Computed values

Crystal; Space group; Case; Method; Result
orthorhombic WSi₅C₆; Pmm2; neutral vacant tungsten site (Va_W), 48-atom cell, from the pure elements; PET-MAD-S 1.6 (machine-learned potential); formation enthalpy 1.39 eV
orthorhombic YScPd; Pnma; -; WC; density of states within about 0.4 eV of the Fermi energy 1.099 states/eV per atom
Al2SiO5; Pnnm; Cr substituting for Al (6-fold site), 1 in 8; hybrid DFT (HSE06); "a-axis lattice constant 7.781 angstrom; b 7.903 angstrom; lattice parameter c 5.602 angstrom; avg. dopant–NN distance (6 neighbors) 1.989 angstrom; relative change in mean atomic volume 0.803 %"
hexagonal MoCr₂; P6₃/mmc; (101̄0) facet, 12.4 Å film; TM; density of states within about 0.2 eV of the Fermi energy 1.236 states/eV per atom
hexagonal SbSeCl; P6₃mc; arsenic substituting for selenium (As_Se), 1 in 18; BEEF-vdW; substitution energy E_sub 1.40 eV
Nb2MoSe6; C2/m; sheet, 1 layer; rev-vdW-DF2; work function φ 5.34 eV
monoclinic Rb₃FeO₃; C2/m; cobalt substituting for iron (Co_Fe), 1 in 6; hybrid DFT (HSE06); "calculated largest energy gap near the Fermi level 3.349 eV; calculated gap between the highest occupied and lowest unoccupied levels 3.349 eV; net μ_spin per cell 1 μB; largest atomic spin magnetic moment 3.876 μB"
hexagonal Sc₂S; P6₃/mmc; -; DFT (PBEsol); V/N 20.1 Å3/atom